compound & system & method & remark & reaction energy (from the separated reactants to the adsorbed products) [eV] & reaction energy (from the separated reactants to the separated products) [eV] \\
\hline
a-HfO2 with an OH site density of 6.7 sites/nm² & reaction O-H* + Hf(NMe2)4 → O-Hf(NMe2)3* + HNMe2 (Hf(NMe2)4 = tetrakis(dimethylamido)hafnium) at a full inhibitor layer of benzotriazole (bound by benzotriazole + OH* → C6H4N3* + H2O; 4.2 per nm²), in-plane cell area 1.19 nm² & ωB97M-V//r2SCAN+rVV10 & not checked against measurements; a surface atom is drawn up, over an unknown barrier; one patch of a glass that a learned potential made & 1.15 & 1.42 \\